DFT results

Formula; Space group; Method; Result
Na3TlBi2Se6; C2/m; r²SCAN+rVV10; "average QTAIM charge of Na 0.85 e; average QTAIM charge of Tl 0.87 e; average QTAIM charge of Bi 1.19 e; average QTAIM charge of Se -0.97 e"
orthorhombic Y6Cu2Ag; Immm; r2SCAN; "average QTAIM charge of Y 1.06 e; average QTAIM charge of Cu -1.93 e; average QTAIM charge of Ag -2.51 e"
rhombohedral Li3SrCrN3; R-3; r2SCAN; "average QTAIM charge of Li 0.86 e; average QTAIM charge of Sr 1.46 e; average QTAIM charge of Cr 1.26 e; average QTAIM charge of N -1.77 e"
tetragonal AcCmV2O8; I-4m2; r2SCAN; "average QTAIM charge of Ac 2.37 e; average Bader charge of Cm 2.25 e; average QTAIM charge of V 2.26 e; average QTAIM charge of O -1.14 e"
orthorhombic KLiCrO4; Pna21; r2SCAN; "average QTAIM charge of K 0.89 e; average QTAIM charge of Li 0.90 e; average QTAIM charge of Cr 2.18 e; average QTAIM charge of O -0.99 e"
RuRhP; Pnma; r2SCAN; "average QTAIM charge of Ru 0.06 e; average QTAIM charge of Rh 0.02 e; average QTAIM charge of P -0.08 e"
Rb2Cu2HfSe4; C2/m; r²SCAN+rVV10; "average QTAIM charge of Rb 0.78 e; average QTAIM charge of Cu 0.36 e; average QTAIM charge of Hf 2.10 e; average QTAIM charge of Se -1.09 e"
FePd2Pt; P4/mmm; r2SCAN; "average QTAIM charge of Fe 0.68 e; average QTAIM charge of Pd -0.23 e; average QTAIM charge of Pt -0.21 e"